Computed values

According to GGA-PBEsol, Sn incorporated on the Bi sublattice (site 1 of 3) in Bi4O4Se3 in Amm2, No. 38 (dopant: Sn, 8.33%) (remark: doubtful) has a total spin moment per cell of 0.300 Bohr magnetons and a largest atomic spin magnetic moment of 0.031 Bohr magnetons.
At the LDA level, a neutral P monovacancy in Al4AsPSb2 in P3m1, No. 156 (32-atom simulation cell) (remark: doubtful) shows a total spin moment per cell of 0.317 Bohr magnetons and a largest atomic spin magnetic moment of 0.025 Bohr magnetons.
At the GGA-PBEsol level, Ni incorporated on the Bi sublattice in bismuth orthosilicate (Bi4Si3O12) in I-43d, No. 220 (sublattice concentration 1/8) shows a total spin moment per cell of 3 Bohr magnetons and a largest atomic spin magnetic moment of 1.742 Bohr magnetons.
At the PBEsol+SOC level, Sb incorporated on the S sublattice (3-fold site) in aluminium sulfide (Al2S3) in I4_1md, No. 109 (sublattice concentration 1/24) shows a total spin moment per cell of 0.994 Bohr magnetons, a largest atomic spin magnetic moment of 0.261 Bohr magnetons and a largest single-atom μ_orb (magnitude) of 0.024 Bohr magnetons.
At the TASK level, W incorporated on the Sn sublattice in strontium orthostannate (Sr2SnO4) in P4_2/ncm, No. 138 (sublattice concentration 1/4) shows a total spin moment per cell of 2 Bohr magnetons and a largest atomic spin magnetic moment of 1.615 Bohr magnetons.
At the GGA-PBEsol level, Ta incorporated on the Sn sublattice in F6SnSr in P312, No. 149 (sublattice concentration 1/6) (remark: doubtful) shows a total spin moment per cell of 0.330 Bohr magnetons and a largest atomic spin magnetic moment of 0.169 Bohr magnetons.
According to r²SCANh, Ag incorporated on the Hg sublattice in HgMg3Te6Zn2 in P3m1, No. 156 (sublattice concentration 1/4) (remark: doubtful) has a total spin moment per cell of 0.000 Bohr magnetons and a largest atomic spin magnetic moment of 0.000 Bohr magnetons.
According to GGA-PBEsol, K incorporated on the Nb sublattice in ilmenite-type lithium niobate (sublattice concentration 1/8) has a total spin moment per cell of 1.999 Bohr magnetons and a largest atomic spin magnetic moment of 0.323 Bohr magnetons.
At the rev-vdW-DF2 level, Ru incorporated on the W sublattice in 2H-tungsten disulfide in P6_3/mmc, No. 194 (sublattice concentration 1/8) (remark: doubtful: the moment doesn't fit the electron count, so bands are partly filled on this k-mesh) shows a total spin moment per cell of 0.906 Bohr magnetons and a largest atomic spin magnetic moment of 0.385 Bohr magnetons.
According to GGA-PBEsol, a neutral Sb-on-In antisite (site 4 of 4) in CdIn4Sb4Se in Cm, No. 8 (30-atom simulation cell) (remark: doubtful) has a total spin moment per cell of 0.217 Bohr magnetons and a largest atomic spin magnetic moment of 0.023 Bohr magnetons.
According to r²SCAN+D3(BJ), a neutral H vacancy in Rb2PdH6 in Fm-3m (36-atom cell) has a total spin moment per cell of 1 Bohr magnetons and a largest atomic spin magnetic moment of 0.191 Bohr magnetons.
At the GGA-PBEsol level, a neutral Rh-on-Co antisite in TaMoRh3Co3 in P-6m2 (24-atom cell) (remark: doubtful) shows a total spin moment per cell of 1.716 Bohr magnetons.
At the GGA-PBEsol level, a neutral F monovacancy (site 1 of 2) in CaIrO3-type sodium zinc fluoride (30-atom simulation cell) (remark: doubtful) shows a total spin moment per cell of 0.927 Bohr magnetons.
According to r²SCAN+rVV10, Pb substituting for Bi in RbLi2BiCl6 in R-3 (1 in 4) has a total spin moment per cell of 1 Bohr magnetons and a largest atomic spin magnetic moment of 0.196 Bohr magnetons.
According to vdW-DF2, Ir incorporated on the Zn sublattice (site 4 of 4) in 8H-zinc sulphide (sublattice concentration 1/24) has a total spin moment per cell of 2.999 Bohr magnetons and a largest atomic spin magnetic moment of 1.652 Bohr magnetons.
According to GGA-PBEsol, Mn incorporated on the Zn sublattice in Cd3S3TeZn in P3m1, No. 156 (sublattice concentration 1/4) (remark: doubtful: the moment doesn't fit the electron count, so bands are partly filled on this k-mesh) has a total spin moment per cell of 4.899 Bohr magnetons and a largest atomic spin magnetic moment of 4.217 Bohr magnetons.
According to GGA-PBEsol, a neutral F monovacancy (next to 8 F, 2 La, 1 Na and 1 Sr) in F6LaNaSr in P3, No. 143 (27-atom simulation cell) has a total spin moment per cell of 1 Bohr magnetons and a largest atomic spin magnetic moment of 0.082 Bohr magnetons.
According to HSE06, In substituting for Si (site 6 of 8) in GeSi11 in Fmm2 (1 in 33) (remark: doubtful) has a total spin moment per cell of 0.000 Bohr magnetons and a largest atomic spin magnetic moment of 0.000 Bohr magnetons.
At the rVV10 level, a neutral Cl-on-Li antisite in Cl6LiOs in C2/m, No. 12 (32-atom simulation cell) shows a total spin moment per cell of 0.000 Bohr magnetons and a largest atomic spin magnetic moment of 1.589 Bohr magnetons.
According to r²SCAN+D3(BJ), Si incorporated on the Ga sublattice (site 3 of 8) in ordered GaSe0.625S0.375 in P3m1, No. 156 (dopant: Si, 4.17%) (remark: doubtful) has a total spin moment per cell of 0.000 Bohr magnetons and a largest atomic spin magnetic moment of 0.000 Bohr magnetons.
At the GGA-PBEsol level, a neutral N monovacancy (next to 1 Ge) in GeN8Y6Zn in P-42m, No. 111 (32-atom simulation cell) (remark: doubtful) shows a total spin moment per cell of 0.333 Bohr magnetons and a largest atomic spin magnetic moment of 0.024 Bohr magnetons.
At the GGA-PBEsol level, Ti incorporated on the vanadium sublattice in CaO2V in C2/m, No. 12 (sublattice concentration 1/8) (remark: doubtful: the moment doesn't fit the electron count, so bands are partly filled on this k-mesh) shows a total spin moment per cell of 1.15 Bohr magnetons and a largest atomic spin magnetic moment of 2.011 Bohr magnetons.
At the r²SCAN level, a neutral Cl monovacancy in americium oxychloride (AmOCl) in P4/nmm, No. 129 (24-atom simulation cell) shows a total spin moment per cell of 49 Bohr magnetons and a largest atomic spin magnetic moment of 6.142 Bohr magnetons.
According to GGA-PBEsol, Cl incorporated on the Br sublattice in Br6CsMnSc in P312, No. 149 (dopant: Cl, 16.7%) has a total spin moment per cell of 5 Bohr magnetons and a largest atomic spin magnetic moment of 4.408 Bohr magnetons.